optB88-vdW gives LiIrAl2 (Fm-3m, no. 225) a ΔE_f of -0.78 eV per atom. PBEsol gives Pb3Zr2Se7 (I4/mmm) a ΔE_f of -0.67 eV per atom. SCAN predicts that IrCoAl2 (P4/mmm, no. 123) (remark: doubtful: it includes the strain energy of another functional's geometry) has a ΔE_f of -0.96 eV per atom. WC predicts that AlAgCu2 (P-3m1, no. 164) has a ΔE_f of -0.01 eV per atom. PET-OMat-S (machine-learned potential) predicts that Cr2Si (P-3m1, no. 164) has a ΔE_f of -0.16 eV per atom. r2SCAN+D3(BJ) predicts that MgCdTe2 (R3m, no. 160) has a ΔE_f of -0.78 eV per atom. r2SCAN gives Zn2SeS (P3m1, no. 156) a ΔE_f of -0.90 eV per atom. PBE gives SrBaRu2O6 (Fm-3m, no. 225) a ΔE_f of -1.74 eV per atom.